| Compound | Case | Method | Remark | E_ads (negative for stable adsorption) [eV] |
|---|---|---|---|---|
| α-cristobalite SiO₂(101) (4.9 single silanols per nm²) with adsorbed CH₄ | not dissociated, surface concentration 0.61E14 cm-2 | rev-vdW-DF2//r2SCAN+rVV10 | the same calculation in r2SCAN+rVV10 missed its lab check | -0.13 |